DFT results

Compound; Space group; Method; Enthalpy of mixing ΔH_mix from the P3m1 end members Pb₂SnSeTe₂ and Pb₂SnSTe₂ [meV/atom]
Pb4 S1 Se1 Sn2 Te4; Cm; SG4; 0.833